| formula | symmetry | system | functional | DOS near E_F (about ±0.2 eV) [states/eV per atom] | strain energy [meV atom⁻¹] | direction-averaged in-plane stress σ_ip (positive for tension) [GPa] |
|---|---|---|---|---|---|---|
| Ga | I-43d, no. 220 | +1% equibiaxial strain in (111), other strain components zero | DFT-PBE | 0.436 | 1.117 | 0.926 |